Simulation summary

rutile TiO2 (space group P42/mnm), Ir on Ti's site, charge +1, spin 1, about D2h symmetry, nucleus: O with 3 Ti at 1.94 to 1.97 Å, 4.08 Å from the atom with the most spin, mean of 8 alike
functional: HSE
a_iso(¹⁷O): -0.41 MHz
anisotropic ¹⁷O hyperfine coupling constant b (A∥ = a + 2b): -0.45 MHz
oxygen-17 quadrupole coupling constant (QCC): 1.70 MHz
quadrupolar asymmetry parameter ηQ: 0.87
net spin within the atom's Voronoi cell: 0.004 electrons
p contribution to the site's PAW-sphere spin magnetisation: 0.003 electrons

β-gallia (space group C2/m), Be-Ca pair (Be_Ga–Ca_Ga), charge -1, spin 1/2, on the Ga site with 4 O at a mean 1.84 Å and the Ga site with 6 O at a mean 2.00 Å, about C1 symmetry, nucleus: O with 1 Be at 1.73 Å, 1 Ga at 2.06 Å and 1 Ca at 2.33 Å, with the most spin
functional: r2SCAN on HSE06 geometries
remark: in a test radical the isotropic part was over 25% off the all-electron value
a_iso(¹⁷O): -94.7 MHz
anisotropic ¹⁷O hyperfine coupling constant b (A∥ = a + 2b): -117 MHz

monoclinic HfO2 (space group P21/c), Sc on Hf's site next to Sc on Hf's site, charge -1, spin 1/2, about C1 symmetry, nucleus: O with 2 Hf at 2.02 to 2.11 Å and 1 Sc at 2.06 Å, 2.77 Å from the atom with the most spin
functional: r2SCAN on HSE06 geometries
remark: this charge is never the stable one; in a test radical the isotropic part was over 25% off the all-electron value
a_iso(¹⁷O): -8.53 MHz
anisotropic ¹⁷O hyperfine coupling constant b (A∥ = a + 2b): -7.46 MHz

C-type yttrium(III) oxide, F-Zr pair (F_O–Zr_Y), charge +1, spin 1/2, on the Y site with 6 O at a mean 2.28 Å, about C1 symmetry, nucleus: O with 4 Y at 2.24 to 2.31 Å, 4.19 Å from the atom with the most spin
functional: r2SCAN on HSE06 geometries
remark: in a test radical the isotropic part was over 25% off the all-electron value
a_iso(¹⁷O): -11.0 MHz
anisotropic ¹⁷O hyperfine coupling constant b (A∥ = a + 2b): -3.31 MHz

hafnium orthosilicate (HfSiO4) (space group I41/amd), Si-Si pair (Si_Hf–Si_Hf), charge -1, spin 1/2, about C1 symmetry, nucleus: O with 2 Si at 1.66 to 1.68 Å and 1 Hf at 2.51 Å, 2.9 Å from the atom with the most spin
functional: PBEsol on HSE06 geometries
remark: this charge is never the stable one
a_iso(¹⁷O): -43.8 MHz
anisotropic ¹⁷O hyperfine coupling constant b (A∥ = a + 2b): -5.28 MHz
oxygen-17 quadrupole coupling constant (QCC): -4.33 MHz
net spin within the atom's Voronoi cell: 0.051 electrons

corundum (aluminium oxide), Ge-N pair (Ge_Al–N_O), charge -1, spin 1/2, about C1 symmetry, nucleus: O with 3 Al at 1.82 to 1.95 Å and 1 Ge at 2.21 Å, 2.21 Å from the atom with the most spin
functional: DD-PBE0 on HSE06 geometries
remark: this charge is never the stable one
a_iso(¹⁷O): -56.4 MHz
anisotropic ¹⁷O hyperfine coupling constant b (A∥ = a + 2b): -8.95 MHz
oxygen-17 quadrupole coupling constant (QCC): 2.38 MHz
net spin within the atom's Voronoi cell: 0.058 electrons

monoclinic ZrO2 (space group P21/c), Cl on O's site next to Y on Zr's site, charge -1, spin 1/2, on the O site with 3 Zr at a mean 2.09 Å, about C1 symmetry, nucleus: O with 4 Zr at 2.12 to 2.34 Å, 2.12 Å from the atom with the most spin
functional: HSE
a_iso(¹⁷O): 2.04 MHz
anisotropic ¹⁷O hyperfine coupling constant b (A∥ = a + 2b): -6.33 MHz
oxygen-17 quadrupole coupling constant (QCC): 0.20 MHz
quadrupolar asymmetry parameter ηQ: 0.75
net spin within the atom's Voronoi cell: 0.069 electrons
p contribution to the site's PAW-sphere spin magnetisation: 0.013 electrons

α-quartz silicon dioxide (space group P3221), Zr-Zr pair (Zr_Si–Zr_Si), charge +1, spin 1/2, about C1 symmetry, nucleus: O with 2 Zr at 2.10 to 2.17 Å, with the most spin
functional: HSE
a_iso(¹⁷O): -39.8 MHz
anisotropic ¹⁷O hyperfine coupling constant b (A∥ = a + 2b): -128 MHz
oxygen-17 quadrupole coupling constant (QCC): -15.1 MHz
quadrupolar asymmetry parameter ηQ: 0.23
net spin within the atom's Voronoi cell: 0.892 electrons
s-orbital spin population in the atom's PAW sphere: 0.011 electrons